- Ba2Hf7O16 [R-3]: Boltzmann equation in r²SCAN share of the lattice thermal conductivity that is tunnelling between modes at 300 K by the Boltzmann equation in r2SCAN 13.99 %, ratio of the best direction's lattice thermal conductivity to the worst's at 300 K by the Boltzmann equation in r2SCAN 1.56, lattice thermal conductivity in r2SCAN at 300 K in the worst direction 3.93 W/(m K), mean width of the phonons, as a share of their frequency, at 300 K by the Boltzmann equation in r2SCAN 2.67 %, mean lattice thermal conductivity at 300 K by the Boltzmann equation in r2SCAN 4.67 W/(m K)
- LiAlSi [F-43m]: Boltzmann equation in r²SCAN share of the lattice thermal conductivity that is tunnelling between modes at 300 K by the Boltzmann equation in r2SCAN 1.00 %, ratio of the best direction's lattice thermal conductivity to the worst's at 300 K by the Boltzmann equation in r2SCAN 1.00, lattice thermal conductivity in its worst direction at 300 K by the Boltzmann equation in r2SCAN 20.45 W/(m K), mean width of the phonons, as a share of their frequency, at 300 K by the Boltzmann equation in r2SCAN 0.70 %, mean lattice thermal conductivity in r2SCAN at 300 K 20.45 W/(m K)